Within r²SCAN, Li2PtAl [F-43m] is found to have a r2SCAN electron-phonon resistivity at 300 K in the lowest-resistivity direction of 7.23 micro-ohm cm, a ratio of the largest to the smallest principal resistivity calculated with r2SCAN of 1.00, a phonon contribution to the resistivity at 77 K (Ziman formula, r2SCAN meta-GGA) of 1.03 micro-ohm cm, a phonon-limited TCR at 300 K of 0.390 % per K, a Drude relaxation time at 300 K (r2SCAN) of 11.8 fs and a ħω_p (r²SCAN) of 7.56 eV.
Within r2SCAN+U, Reuss's bound at 300 K, TaMo2B3O12 [I41/amd] is found to have a Reuss-averaged bulk modulus at 300 K from r2SCAN with a Hubbard U correction of 252.3 GPa.
Within HSE, Cs2TlGaTe4 [C2/c] is found to have a calculated band gap E$_g$ of 1.41 eV.
NaInGeSiAs$_4$ [I$\bar{4}$] was studied in r2SCAN+rVV10, where its V/N equals 25.0 A^3/atom.
Within r²SCAN, the Zr-Ti-Au compound Zr$_2$TiAu$_4$ [I4mm] is found to have a V/N of 18.6 A^3/atom.
FePdPtTiO6 [Cccm] was studied in r2SCAN+U, where its ρ equals 7.46 g/cc and its formation energy with respect to competing phases equals 113 meV atom⁻¹.
the calcium yttrium hafnium nitride CaYHf$_2$N$_4$ [Imma] was studied in r²SCAN, where its V/N equals 12.9 A^3/atom.
thorium(IV) phosphide (Th$_3$P$_4$) [I$\bar{4}$3d] (carriers: holes) was studied in a thermal average over PBEsol's bands (fitted to HSE06's, with spin-orbit coupling), where its hole conductivity effective mass (HSE06 bands) equals 0.562 m₀.
Within r2SCAN+rVV10, HgAsP [P4$_3$22] is found to have a calculated band gap E$_g$ of 0.00 eV.
Within r²SCAN, the vanadium silicide V$_6$Si$_5$ [Ibam] is found to have a formation enthalpy of -0.57 eV atom⁻¹. In experiments on it, the formation enthalpy is -542 kJ/mol (298 K, Knudsen effusion mass spectrometry).
Within r2SCAN's bands fitted to HSE06's (with spin-orbit coupling), Ca6Sn2NH [Fm-3m] (temperature: 600, bands: hse06, carriers: holes, doping: 19) is found to have a HSE06+SOC band gap of the bands used of 0.92 eV.
the V-Cr-Ga compound V$_2$CrGa [F$\bar{4}$3m] was studied in r2SCAN, quasi-harmonic to first order, where its mean linear thermal expansion coefficient at 300 K from r2SCAN equals 10.8 10⁻⁶/K, its linear thermal expansivity α averaged from 300 K to 1000 K using the r2SCAN meta-GGA equals 10.8 10⁻⁶/K, its r2SCAN-calculated mean Grüneisen constant at 300 K equals 1.30 and its r2SCAN thermal pressure coefficient at 300 K equals 3.61 MPa/K.
the mercury arsenide HgAs$_2$ [P4$_1$2$_1$2] was studied in r²SCAN, where its ρ equals 7.07 g/cc and its energy of cohesion equals 2.03 eV atom⁻¹.
Within r²SCAN, Cd$_4$SeS$_3$ [I$\bar{4}$2m] is found to have a DOS effective mass of electrons m$_{de}$ of 0.14 m₀, a m*$_{DOS}$,h of 2.34 m₀, a minimum energy separation to the next conduction band for states near the CBM of 2.30 eV, a minimum directional electron effective mass of 0.15 m₀, an electron effective mass in the heaviest direction of 0.15 m₀ and a splitting between the spin-up and spin-down conduction band minima of 0.00 eV.
LiCa7Lu2BiS4F16 [I4mm] was studied in HSE, where its calculated band gap E$_g$ equals 0.85 eV.
Within r²SCAN, wurtz-stannite AgCd$_2$GaS$_4$ (carriers: holes, per-atom: 0.1) is found to have a r2SCAN superconducting transition temperature at a doping of 0.1 holes per atom of 0.2 K, an anisotropic T$_c$ at a doping of 0.1 holes per atom (r2SCAN) of 0.3 K, an EPC constant λ at a p-type doping level of 0.1 holes/atom (r2SCAN) of 0.39 and a logarithmic average phonon frequency ω$_{log}$ at 0.1 holes per atom in r2SCAN of 8.0 meV.